DFT results

Mg2SSe (P3m1) / DFT-r2SCAN / ΔE relative to R3̄m -0.26 meV atom⁻¹
Y2C (P63/mmc) / DFT-HSE06 (remark: doubtful: it includes the strain energy of another functional's geometry) / ΔE relative to R3̄m 37.19 meV atom⁻¹
AuScS₂ (#160) / r²SCANh (remark: doubtful: it includes the strain energy of another functional's geometry) / ΔE relative to R3̄m 145.7 meV atom⁻¹
Ba2STe (R3m) / PET-OMat-S+D3(BJ) (machine-learned potential) / ΔE relative to R3̄m 52.77 meV atom⁻¹